compound	symmetry	method	mean first-shell distance at the Ca site [Å]
ZnCa2NSb	P21/m	DFT (PBEsol)	2.516
Ca5Se2I6	C2/m	r2SCAN+rVV10	2.946